{"compound": "tetragonal Ta", "space_group": "P42/mnm", "system": "He_i diffusion, in the fastest direction, nearly isotropic, under 1 bar of He, as if the solution stayed dilute and no compound formed", "method": "r2SCAN+rVV10 + harmonic transition-state theory on rescaled r2SCAN geometries and vibrations", "remark": "not checked against measurements", "log10 of the permeability in atoms/(m s) (100 °C)": -33.4, "log10 of the permeability in atoms/(m s) (400 °C)": -11.4, "log10 of the permeability in atoms/(m s) (800 °C)": -1.2}
{"compound": "orthorhombic TiSi", "space_group": "Pnma", "system": "Ar_i diffusion, at 1 bar Ar, parallel to [010] (fastest direction), dilute-solution model ignoring compound formation", "method": "RPBE + harmonic transition-state theory on rescaled r2SCAN geometries and vibrations", "remark": "not checked against measurements; the small cell strains the interstitial, raising its energy; the small cell strains the saddle, raising its energy; one hop wasn't confirmed by a DFT saddle, so a barrier may be higher", "log10 of the permeability in atoms/(m s) (100 °C)": -140.6, "log10 of the permeability in atoms/(m s) (400 °C)": -71.2, "log10 of the permeability in atoms/(m s) (800 °C)": -38.9}
{"compound": "orthorhombic TiSi2", "space_group": "Cmcm", "system": "Cl_i diffusion, kick-out path with Cl replacing lattice Si, fastest axis [001], HCl and H2 partial pressures of 1 bar each, dilute limit, compound formation neglected", "method": "PBEsol + harmonic transition-state theory on rescaled r2SCAN geometries and vibrations", "remark": "not checked against measurements; one hop wasn't confirmed by a DFT saddle, so a barrier may be higher; reaching this path from the most stable site may cost more", "log10 of the permeability in atoms/(m s) (100 °C)": -84.9, "log10 of the permeability in atoms/(m s) (400 °C)": -39.3, "log10 of the permeability in atoms/(m s) (800 °C)": -18.1}
{"compound": "cubic Ni3Si", "space_group": "Pm-3m", "system": "I_i diffusion, ground state I on a Si site with the Si atom pushed out, 1 bar I2, dilute limit, no compound formation", "method": "r2SCAN+rVV10 + harmonic transition-state theory on rescaled r2SCAN geometries and vibrations", "remark": "not checked against measurements; the lowest interstitial has a host atom off its site, which may take a high barrier to reach; the whole cell distorts with the interstitial, so it may depend much on the cell's size; the small cell strains the interstitial, raising its energy; the small cell strains the saddle, raising its energy; one saddle of the network is mostly a move of host atoms, with an assumed prefactor; a lower path may have been missed; reaching this path from the most stable site may cost more", "log10 of the permeability in atoms/(m s) (100 °C)": -117.2, "log10 of the permeability in atoms/(m s) (400 °C)": -57.3, "log10 of the permeability in atoms/(m s) (800 °C)": -29.4}
{"compound": "HfN", "space_group": "Fm-3m", "system": "Br migration by the interstitial mechanism, at rest Br takes a site of N and pushes that atom out, under 1 bar each of HBr and H2, as if the solution stayed dilute and no compound formed", "method": "PBEsol + harmonic transition-state theory on rescaled r2SCAN geometries and vibrations", "remark": "not checked against measurements; the small cell strains the interstitial, raising its energy; the small cell strains the saddle, raising its energy", "log10 of the permeability in atoms/(m s) (100 °C)": -161.6, "log10 of the permeability in atoms/(m s) (400 °C)": -82.2, "log10 of the permeability in atoms/(m s) (800 °C)": -45.2}
{"compound": "orthorhombic Ni2Si", "space_group": "Pnma", "system": "S_i diffusion, along the fastest direction [010], p(S2) = 1 bar, assuming a dilute solution and no compound formation", "method": "r2SCAN+rVV10 + harmonic transition-state theory on rescaled r2SCAN geometries and vibrations", "remark": "not checked against measurements; the small cell strains the interstitial, raising its energy; the small cell strains the saddle, raising its energy; an unconverged hop may be higher", "log10 of the permeability in atoms/(m s) (100 °C)": -36.2, "log10 of the permeability in atoms/(m s) (400 °C)": -12.6, "log10 of the permeability in atoms/(m s) (800 °C)": -1.6}
{"compound": "cubic HfC", "space_group": "Fm-3m", "system": "F_i diffusion, ground state F on a C site with the C atom pushed out, 1 bar F2, dilute limit, no compound formation", "method": "PBEsol + harmonic transition-state theory on rescaled r2SCAN geometries and vibrations", "remark": "not checked against measurements; reaching this path from the most stable site may cost more", "log10 of the permeability in atoms/(m s) (100 °C)": -25.7, "log10 of the permeability in atoms/(m s) (400 °C)": -6.1, "log10 of the permeability in atoms/(m s) (800 °C)": 3.0}
{"compound": "tetragonal MoSi2", "space_group": "I4/mmm", "system": "B_i diffusion, fastest direction: [001], at 1 bar B2H6 and 1 bar H2, dilute limit, compound formation neglected", "method": "r2SCAN+rVV10 + harmonic transition-state theory on rescaled r2SCAN geometries and vibrations", "remark": "not checked against measurements", "log10 of the permeability in atoms/(m s) (100 °C)": -31.1, "log10 of the permeability in atoms/(m s) (400 °C)": -4.9, "log10 of the permeability in atoms/(m s) (800 °C)": 7.5}
{"compound": "trigonal Ni2Al3", "space_group": "P-3m1", "system": "Cl_i diffusion, in the (001) plane, along the fastest direction, HCl and H2 at 1 bar each, hypothetical dilute solid solution with no compound phases", "method": "r2SCAN+rVV10 + harmonic transition-state theory on rescaled r2SCAN geometries and vibrations", "remark": "not checked against measurements; the lowest interstitial has a host atom off its site, which may take a high barrier to reach; in the undisturbed crystal it would dissolve less, bind to vacancies much more strongly and perhaps move faster; one hop wasn't confirmed by a DFT saddle, so a barrier may be higher; reaching this path from the most stable site may cost more", "log10 of the permeability in atoms/(m s) (100 °C)": -35.0, "log10 of the permeability in atoms/(m s) (400 °C)": -11.6, "log10 of the permeability in atoms/(m s) (800 °C)": -0.7}
{"compound": "cubic RhAl", "space_group": "Pm-3m", "system": "Br_i diffusion, P_HBr = P_H2 = 1 bar, hypothetical dilute solution with compound formation suppressed", "method": "PBEsol + harmonic transition-state theory on rescaled r2SCAN geometries and vibrations", "remark": "not checked against measurements; the small cell strains the interstitial, raising its energy; the small cell strains the saddle, raising its energy", "log10 of the permeability in atoms/(m s) (100 °C)": -118.0, "log10 of the permeability in atoms/(m s) (400 °C)": -57.9, "log10 of the permeability in atoms/(m s) (800 °C)": -29.9}